Formula, Case, Functional, Remark, Result
amorphous InGaZnO4 generated with a cooling rate of 3 K/ps, "O atom (bonded to 1 In, 1 Ga and 1 Zn at 1.89 to 2.16 Å), pristine structure from quench run 8", r2SCAN with semicore states, "such values missed their lab check; a learned potential made the glass; the sign means little, as η is near 1", ¹⁷O C_Q 4.08 MHz
clean GaAs (110), "reaction PH3(g) → PH2* + H* (dissociative adsorption; PH2 goes to the Ga atom and H to the As atom) at two bonded surface atoms (bare Ga and bare As), cell cross-section 1.35 nm² parallel to the surface", r2SCAN+rVV10, -, Bader partial charge of the reacting arsenic atom at the transition state -0.61 e; Bader partial charge of the reacting gallium atom at the transition state 0.75 e; Bader partial charge of the reacting phosphorus atom at the transition state 0.81 e; Bader partial charge of the reacting hydrogen atom at the transition state 0.02 e